DFT results

According to hybrid DFT (HSE06), Ti5Te4 [#87] has an average DOS within approximately ±0.4 eV of the Fermi level of 0.571 states/eV per atom.
At the rVV10 level, Cl substituting for S (site 7 of 8) in NbW3S8 [Pm] (1 in 32) shows an average DOS within approximately ±0.4 eV of the Fermi level of 0.247 states/eV per atom.
According to DFT (PBEsol), AlRu5Ti4 [#123] has an average DOS within approximately ±0.4 eV of the Fermi level of 0.314 states/eV per atom, a Voigt–Reuss–Hill shear modulus of 114.0 GPa, a Young's modulus (Voigt–Reuss–Hill average) of 293.4 GPa, an elastic constant C11 of 426.5 GPa, an elastic constant C12 of 132.0 GPa and an elastic constant C13 of 129.2 GPa.
At the hybrid DFT (HSE06) level, Pt2Mo5Ti [#115] shows an average DOS within approximately ±0.4 eV of the Fermi level of 0.755 states/eV per atom.